First-principles data

crystal  symmetry  case  functional  remark  result  experimental value
MoW5Ta6  Immm  neutral missing Ta atom (next to 2 Mo and 6 W), supercell size: 24 atoms, reference: pure elements  OFR2  doubtful: it includes the strain energy of another functional's geometry  formation energy E_f 5.05 eV  -
Ga6Pt2Ni2La  Amm2  -  r2SCAN  -  bulk modulus 134 GPa  -
MoZnO4  C2/c  -  r²SCAN+rVV10  -  ΔHf -1.98 eV atom⁻¹  MoZnO4 (P-1): formation enthalpy -1139.7 kJ/mol, or -1.9687 eV/atom
Co3Ga  I4/mmm  -  PET-OMat-S (machine-learned potential)  -  cell volume per atom 11.4 Å3/atom  -
Ga4HgSb4Te  R3m  (11-20) facet, film thickness 6.5 Å  HSE06  -  specific surface energy 0.44 J m-2  -
CaFeNiSi2  I-4m2  -  PBEsol+SOC  -  average DOS within approximately ±0.2 eV of the Fermi level 0.519 states/eV per atom  -
Ru5Rh  C2/m  -  r2SCAN  -  cell volume per atom 13.5 Å3/atom  -
AlHf4C2Se  P-6m2  (11-20) facet, film thickness 6.6 Å  HISS  doubtful: it includes the strain energy of another functional's geometry  specific surface energy 2.38 J m-2  -
AgTiZr  I4mm  (110) facet, film thickness 8.7 Å  r²SCAN+SOC  -  average DOS within approximately ±0.2 eV of the Fermi level 1.309 states/eV per atom  -
ordered Hf0.5Zr1.5N2O  Amm2  -  HSE06  -  energy relative to the composition-weighted average of Zr2N2O and Hf2N2O in their I4/mmm forms 1.195 meV per atom  -
CrFrSe2  R-3m  (11-20) facet, film thickness 5.8 Å  PBEsol  -  specific surface energy 0.39 J m-2  -
Zr6Al2P  P-62m  neutral Zr interstitial, 27-atom cell, from the pure elements  r²SCAN+D3(BJ)  -  formation energy E_f 2.40 eV  -
Ni9TiSi2  P4/mmm  neutral missing Ti atom, supercell size: 48 atoms, reference: pure elements  r2SCAN  -  formation energy E_f 3.92 eV  -
YCuBC  P4/nmm  -  LDA  -  single-crystal elastic constant C33 282.2 GPa; single-crystal elastic constant C44 77.71 GPa; Hill-averaged Poisson ratio 0.260; isotropic aggregate VP 6.804 km s⁻¹; polycrystalline transverse sound velocity 3.875 km s⁻¹; Debye temperature from elastic constants 561.3 K  -
VGeO4  I41md  -  r2SCAN  -  cell volume per atom 9.6 Å3/atom  -
trigonal GeSb4Te7  -  substitutional Co impurity at the Ge site, substituted fraction x = 1/4  rVV10  doubtful: the moment doesn't fit the electron count, so bands are partly filled on this k-mesh  net spin magnetisation per cell 2.732 μB; maximum local spin moment 1.867 μB  -
AuTi4AsN2  P-6m2  (11-20) facet, film thickness 7.7 Å  r2SCAN  -  work function φ 3.71 eV  -
ZnPbS2  P3m1  substitutional Se impurity at the S site (site 4 of 4), substituted fraction x = 1/16  HSE06+D3(BJ)  doubtful: it includes the strain energy of another functional's geometry  substitution energy E_sub 0.01 eV  -
wurtzite BP  -  substitutional Ni impurity at the B site, substituted fraction x = 1/36  r2SCAN  -  unit-cell edge length a 3.195 Å; unit-cell parameter c 5.333 Å; ⟨d⟩ from the doped site to its 4 NNs 2.106 Å; ΔV/V (per-atom volumes) 0.926 %  -
Ga2Ti2Y  I4/mmm  (100) facet, film thickness 8.0 Å  SCAN+rVV10  -  work function φ 3.81 eV  -
Au2Nb  P6/mmm  substitutional Sb impurity at the Nb site, doped with 25% antimony  BLYP  -  average DOS within approximately ±0.4 eV of the Fermi level 0.628 states/eV per atom  -
Pt3Al  P4/mbm  Au substituting for Pt (site 2 of 3), 1 in 24  r2SCAN  -  unit-cell edge length a 5.477 Å; unit-cell parameter c 7.903 Å; ⟨d⟩ from the doped site to its 13 NNs 2.849 Å; ΔV/V (per-atom volumes) 0.453 %  -
InNa5O4  Pmmn  (010) facet, film thickness 15.2 Å  HSE06  -  CBM depth below vacuum 1.73 eV  -
LaIrCoP2  I-4m2  -  vdW-DF-cx  -  average DOS within approximately ±0.4 eV of the Fermi level 0.682 states/eV per atom  -
CuAlTe2  I-42d  Pt substituting for Al, 1 in 10  SevenNet-0 (machine-learned potential)  -  substitution energy E_sub 0.66 eV  -
Al2Rh3Mo  P4/mmm  substitutional Cu impurity at the Rh site (13-fold site), substituted fraction x = 1/12  PBEsol  -  average DOS within approximately ±0.4 eV of the Fermi level 0.450 states/eV per atom  -
Ni3CdCs4F12  R-3m  substitutional Al impurity at the Ni site (site 1 of 2), substituted fraction x = 1/6  HLE16  -  net spin magnetisation per cell 8.99 μB; maximum local spin moment 1.593 μB  -
MgCu2SiS4  Pmn21  Ga substituting for Mg, 1 in 4  LDA  -  net spin magnetisation per cell 0.923 μB; maximum local spin moment 0.338 μB  -
Cu2Au  I41/amd  -  EAM (force field)  -  cell volume per atom 13.3 Å3/atom  -
Al3IrMg2  P63/mmc  (10-10) facet, film thickness 4.5 Å  PBEsol  -  calculated bandgap energy 0.00 eV  -
Cs4N6BrCl  Cmmm  -  HSE06  -  electron effective mass m* 0.68 m0  -
ordered In0.75Al0.25As  Cm  neutral missing In atom (site 2 of 6), cell size N_atoms = 48  N12  doubtful: the moment doesn't fit the electron count, so bands are partly filled on this k-mesh  net spin magnetisation per cell 0.557 μB; maximum local spin moment 0.084 μB  -